Within r2SCAN+rVV10 with HSE06 band edges, orthorhombic TiSi(001) on a monoclinic HfO2(10-1) substrate (remark: this method failed a lab check: a barrier's change between two metals on one substrate) is found to have an n-type barrier height of 1.45 eV and a p-type barrier height of 4.21 eV.
Within r2SCAN+rVV10, the γ-AgI(110)/tetragonal InGaSb2(100) [zincblende (110)] interface is found to have an interfacial work of separation of 0.70 J/m^2, a closest approach of atoms across the junction of 2.65 angstrom and a potential step due to the interface dipole of 0.51 eV.